amorphous indium-gallium oxide (1:2 In:Ga), Ga atom (bonded to 4 O at 1.85 to 1.88 Å) (the lower in coupling of 2 such), no defects, quench #3 by r2SCAN with semicore states (remark: such values missed their lab check; a learned potential made the glass) -> ⁷¹Ga quadrupolar coupling constant C_Q -24.3 MHz
amorphous gallium-zinc oxide (2:1 Ga:Zn), Ga atom (bonded to 4 O; 3.68 Å from the defect) at an O vacancy (charge +2; the missing O was bonded to 3 Ga; nearest metals Ga at 2.5 Å, Ga at 3.3 Å, Zn at 3.3 Å, Zn at 3.4 Å and Ga at 3.5 Å) by HSE06 on r2SCAN geometries (remark: such values missed their lab check; a learned potential made the glass; includes a lasting rearrangement of the glass; the sign means little, as η is near 1) -> ⁷¹Ga quadrupolar coupling constant C_Q 20.1 MHz
amorphous gallium-zinc oxide (5:1 Ga:Zn), Ga atom (bonded to 4 O; 2.80 Å from the defect) at an O vacancy with one H 2.4 Å away (charge -1; as H on metal; the missing O was bonded to 2 Ga and 1 Zn; the metals nearest to the vacant site are Ga at 1.5 Å, Zn at 1.7 Å, Ga at 2.1 Å, Ga at 2.6 Å and Ga at 2.9 Å) by LAK on r2SCAN geometries (remark: such values missed their lab check; a learned potential made the glass; metals trap two of the electrons) -> ⁷¹Ga quadrupolar coupling constant C_Q -22.9 MHz
amorphous oxide with a metal composition of In:Ga:Zn = 1:4:1, Ga atom (bonded to 4 O; 3.30 Å from the defect) at an O vacancy holding one H (charge -1; as H on metal; the missing O was bonded to 3 Ga; nearest metals Ga at 1.5 Å, Ga at 2.1 Å, Ga at 2.4 Å, Ga at 3.7 Å and Ga at 3.8 Å) by r2SCAN (remark: such values missed their lab check; a learned potential made the glass; metals trap two of the electrons, and in HSE06 such forms are almost never as stable as charge +1) -> ⁷¹Ga quadrupolar coupling constant C_Q 27.0 MHz, EFG asymmetry parameter η 0.34
Ga2O3 with an amorphous structure, Ga atom (bonded to 4 O; 2.38 Å from the defect) at an O vacancy with one H 2.4 Å away (charge -1; as H on metal; the missing O was bonded to 4 Ga; the metals nearest to the vacant site are Ga at 1.2 Å, Ga at 1.5 Å, Ga at 3.2 Å, Ga at 3.4 Å and Ga at 3.4 Å) by LAK on r2SCAN geometries (remark: such values missed their lab check; a learned potential made the glass; metals trap two of the electrons) -> ⁷¹Ga quadrupolar coupling constant C_Q 18.9 MHz
amorphous In-Ga oxide (In:Ga = 1:5), Ga atom (bonded to 4 O; 3.18 Å from the defect) at an O vacancy holding one H (charge -1; as H on metal; the missing O was bonded to 1 In and 2 Ga; nearest metals Ga at 1.4 Å, Ga at 1.6 Å, In at 2.4 Å, Ga at 2.9 Å and Ga at 3.4 Å) by HSE06 on r2SCAN geometries (remark: such values missed their lab check; a learned potential made the glass; metals trap two of the electrons, and in HSE06 such forms are almost never as stable as charge +1) -> ⁷¹Ga quadrupolar coupling constant C_Q -23.1 MHz
amorphous In-Ga-Zn oxide (In:Ga:Zn = 2:3:1), Ga atom (bonded to 4 O; 3.42 Å from the defect) at an O vacancy with one H 3.4 Å away (charge -1; as H on metal; the missing O was bonded to 2 In, 1 Ga and 1 Zn; the metals nearest to the vacant site are In at 1.5 Å, In at 1.8 Å, In at 2.6 Å, In at 2.8 Å and Ga at 3.4 Å) by r2SCAN (remark: such values missed their lab check; a learned potential made the glass; metals trap two of the electrons, and in HSE06 such forms are almost never as stable as charge +1; the sign means little, as η is near 1) -> ⁷¹Ga quadrupolar coupling constant C_Q -14.8 MHz, EFG asymmetry parameter η 0.93
amorphous In-Ga oxide (In:Ga = 2:1), Ga atom (bonded to 5 O; 2.84 Å from the defect) at interstitial H (charge +1; as a hydroxyl; nearest metals Ga at 2.2 Å, Ga at 2.5 Å, In at 2.7 Å, In at 2.8 Å and Ga at 2.8 Å) by HSE06 on r2SCAN geometries (remark: such values missed their lab check; a learned potential made the glass) -> ⁷¹Ga quadrupolar coupling constant C_Q -25.1 MHz